First-principles data

wurtzite cadmium selenide (space group P6₃mc), Cd-site Pb (PbCd), with the pure elements as reservoirs
functional: r2SCAN+rVV10 with HSE06 band edges
remark: not checked against measurements
defect formation enthalpy with the Fermi energy at midgap: 0.99 eV
thermodynamically stable charge state at E_F = E_VBM + E_g/2: 0.00 e

Al8 As7 Sb1 (space group F4̄3m), Al-site Co (CoAl), an ordered alloy, on the 16e site with 3 As + 1 Sb neighbours at a mean 2.49 Å, with the pure elements as reservoirs
functional: rev-vdW-DF2 with HSE06 band edges
remark: not checked against measurements
defect formation enthalpy with the Fermi energy at midgap: 2.06 eV
thermodynamically stable charge state at E_F = E_VBM + E_g/2: 0.00 e

galena (PbS) (space group Fm-3m), Gd on Pb's site, with the pure elements as reservoirs
functional: r2SCAN+rVV10 with HSE06 band edges
remark: the guest's 4f shell is frozen; not checked against measurements
defect formation enthalpy with the Fermi energy at midgap: -4.22 eV
thermodynamically stable charge state at E_F = E_VBM + E_g/2: 1 e

gallium antimonide (GaSb), Ga-site vanadium, with the pure elements as reservoirs
functional: r2SCAN+rVV10 with HSE06 band edges
remark: an unsure finite-size correction; not checked against measurements
defect formation enthalpy with the Fermi energy at midgap: 1.20 eV
thermodynamically stable charge state at E_F = E_VBM + E_g/2: 0.00 e

cubic scandium oxide, Sc-site Ag (AgSc), on the 8a site with 6 O neighbours at a mean 2.12 Å, with the pure elements as reservoirs
functional: r2SCAN with HSE06 band edges
remark: not checked against measurements
defect formation enthalpy with the Fermi energy at midgap: 9.48 eV
thermodynamically stable charge state at E_F = E_VBM + E_g/2: -2 e

silicon carbodiimide nitride (Si₂CN₄) (space group Aea2), Ni in an interstitial position (Niᵢ), with the pure elements as reservoirs
functional: rev-vdW-DF2 with HSE06 band edges
remark: a lower state may be missing; not checked against measurements
defect formation enthalpy with the Fermi energy at midgap: 2.20 eV
thermodynamically stable charge state at E_F = E_VBM + E_g/2: 0.00 e

Al1 As8 Ga7 (space group F4̄3m), Ga-site Ti (TiGa), an ordered alloy, on the 24g site with 4 As neighbours at a mean 2.46 Å, with the pure elements as reservoirs
functional: rev-vdW-DF2 with HSE06 band edges
remark: not checked against measurements
defect formation enthalpy with the Fermi energy at midgap: 0.69 eV
thermodynamically stable charge state at E_F = E_VBM + E_g/2: 1 e

Mg1 Se4 Zn3 (space group P4̄3m), Se-site Br (BrSe), an ordered alloy, with the pure elements as reservoirs
functional: rev-vdW-DF2 with HSE06 band edges
remark: not checked against measurements
defect formation enthalpy with the Fermi energy at midgap: 0.06 eV
thermodynamically stable charge state at E_F = E_VBM + E_g/2: 1 e

Al4Sb3As (space group P-43m), vanadium (V, which isn't a vacancy) on Al's site, an ordered alloy, with the pure elements as reservoirs
functional: DFT-HSE06
remark: a hybrid suits this metal reservoir poorly; not checked against measurements
defect formation enthalpy with the Fermi energy at midgap: 0.64 eV
thermodynamically stable charge state at E_F = E_VBM + E_g/2: 0.00 e
formation energy at the VBM for charge state 0: 0.64 eV
formation energy at the VBM for charge state -1: 1.52 eV

Mg1 Se2 Zn1 (space group P4̄m2), Zn-site Pd (PdZn), an ordered alloy, with the pure elements as reservoirs
functional: DFT-HSE06
remark: a hybrid suits this metal reservoir poorly; not checked against measurements
defect formation enthalpy with the Fermi energy at midgap: 2.33 eV
thermodynamically stable charge state at E_F = E_VBM + E_g/2: 0.00 e
formation energy at the VBM for charge state +1: 1.91 eV
formation energy at the VBM for charge state 0: 2.33 eV
formation energy at the VBM for charge state -1: 3.89 eV
formation energy at the VBM for charge state -2: 6.78 eV